[r²SCAN] tetragonal ordered InP0.4As0.6 [I-4m2, no. 119]: electron effective mass = 0.03 m_e
[PBEsol] Mg2PdO4 [Cmmm] (remark: doubtful): electron effective mass = 0.74 m_e
[HLE16] rhombohedral sodium platinum iodide (Na2PtI6) [R-3, no. 148]: electron effective mass = 1.91 m_e
[r²SCAN] tetragonal intermetallic K3RbMg4Bi4 [I4mm, no. 107]: electron effective mass = 0.10 m_e
[HLE17] SrAlInSnO6 [R3]: electron effective mass = 0.44 m_e
[HLE17] rhombohedral RbSbTe2 [R-3m, no. 166]: electron effective mass = 0.20 m_e
[HISS+SOC] tetragonal intermetallic CsRbMg2Bi2 [P4mm, no. 99]: electron effective mass = 0.08 m_e
[HSE06] rhombohedral gallium rhodium fluoride (GaRhF6) [R-3, no. 148]: electron effective mass = 1.61 m_e
[r²SCAN] rhombohedral copper aluminum gallium oxide (CuAl4GaO8) [R3m, no. 160]: electron effective mass = 0.36 m_e
[SG4] KYPo2 [P63/mmc]: electron effective mass = 0.48 m_e
[SCAN] Al5P4As [I-4m2] (remark: doubtful): electron effective mass = 0.34 m_e
[PBEsol+D3(BJ)] Ba2AlO3Br [P4/nmm]: electron effective mass = 0.47 m_e